crystal & space group & method & lowest zone-centre optic mode frequency (negative when imaginary) [cm-1] \\
\hline
In2Ga2AlP5 & R3m & DFT (PBE) & 44.90 \\
Sb4SeTe5 & Cm & DFT (PBE) & 33.42 \\
HfWN2O2 & Pc, no. 7 & DFT (PBEsol) & 119.1 \\
TaNbC & P3m1, no. 156 & PET-OMat-S (machine-learned potential) & 140.3 \\